Computed values

| Crystal | System | Method | Remark | Log10 of the reaction probability per collision from the gas (300 °C, if the layer doesn't block it) |
|---|---|---|---|---|
| reaction Mo((CH3)3CN)2Cl2* → Mo((CH3)3CN)Cl2* + (CH3)3CN* on Mo(110) precovered with 11.4 O per nm² | 1.75 nm² surface supercell | harmonic transition-state theory on r²SCAN+rVV10//rev-vdW-DF2 | the same calculation in rev-vdW-DF2 missed its lab check on clean surfaces' barriers; the layer has a lower arrangement that the search missed; the layer rearranges into a higher form than its reference, and a lower one may exist; may be too fast, as any rise to the separated fragments isn't counted | 0.0 |